With DFT-r2SCAN, we obtain for HfCoGe (space group Pnma) (+1.2% biaxial strain in the (001) plane) a unit-cell edge length a of 6.522 Å, a lattice parameter b of 3.933 Å, a cell length c of 7.051 Å, a mass density of 11.39 g/cm³, a mean distance to the closest neighbouring atom of 2.494 Å and a shortest Co–X distance (X in the first shell) of 2.386 Å.

Calculations on Fe$_{2}$Rh$_{3}$Pt$_{2}$Ni (space group Pmm2, No. 25) with MACE-MPA-0 (machine-learned potential) yield a volume per atom of 13.8 Å³/atom.

With OFR2, we obtain for Mg3IrO6 (space group R-3) (-2% biaxial strain in the (0001) plane) a DOS within ~0.4 eV of E$_{F}$ of 0.617 states/eV per atom.

With r²SCAN+SOC, we obtain for Sn$_{3}$TiSSe$_{7}$ (space group Cm, No. 8) (remark: doubtful: it includes the strain energy of another functional's geometry) an E$_{form}$ of -0.62 eV/atom.

With EAM (force field), we obtain for Ni$_{2}$AgCu$_{2}$Al$_{5}$ (space group C2/m, No. 12) (biaxial ε$_{∥}$ = -2.4%, (010) plane) (remark: doubtful: it relaxed to a cell whose proportions differ from the given one's by over 8%) a strain energy per atom of 6.327 meV atom⁻¹ and an average of the two in-plane principal stresses (tension taken as positive) of -2.837 GPa.

With DFT-r2SCAN, we obtain for Y$_{2}$GaAlN$_{4}$ (space group C2/m, No. 12) (ε = +1% along [010], all other strain components zero) a hole conductivity effective mass (directional harmonic mean) of 0.553 mₑ, a strain energy per atom of 1.186 meV atom⁻¹ and a uniaxial stress σ (positive in tension) of 3.263 GPa.

With DFT-HSE06, we obtain for In6GaAlN6Sb2 (space group Cm, #8) (same cell size and shape as AlGaIn6N6As2) a computed energy gap of 0.00 eV.

With r²SCAN+rVV10, we obtain for FePSe$_{4}$ (space group C2/m, No. 12) a mass density of 5.464 g/cm³, a mean distance to the closest neighbouring atom of 2.396 Å, a unit-cell edge length a of 11.96 Å, a lattice parameter b of 3.427 Å, a cell length c of 6.061 Å and a cell angle beta (conventional cell) of 99.65 degrees.

Calculations on Cd$_{3}$HgS$_{3}$Se (space group P4/mmm, No. 123) with DFT-PBEsol yield a volume per atom of 20.6 Å³/atom.

Calculations on Fr8ZrSnTe8 (space group Amm2) with PET-MAD-S 1.6 (machine-learned potential) (remark: without LO-TO splitting) yield a highest Γ-point phonon frequency of 233 1/cm.

Calculations on Ba2ScBiTi2O9 (space group No. 65) with DFT-PBEsol yield a volume per atom of 12.7 Å³/atom.

Calculations on CrNi$_{3}$S$_{4}$ (space group P$\bar{4}$3m, No. 215) with DFT-PBEsol (remark: without LO-TO splitting) yield a highest Γ-point phonon frequency of 464 1/cm.

Calculations on La5Ag4Al (space group P4/mmm) with DFT-PBEsol yield an E$_{form}$ of -0.25 eV/atom.

With DFT-HSE06, we obtain for Hf$_{3}$Ta$_{2}$WN$_{6}$ (space group P3m1, No. 156) a computed energy gap of 0.00 eV.

With DFT (LDA), we obtain for Hf$_{2}$SnS$_{4}$Se$_{2}$ (space group P3m1, No. 156) (biaxial ε$_{∥}$ = +1.5%, (0001) plane) a volume per atom of 22.5 Å³/atom.

Calculations on Pd$_{5}$Ge (space group Cmme, No. 67) with DFT-HSE06 yield a DOS within ~0.4 eV of E$_{F}$ of 0.450 states/eV per atom.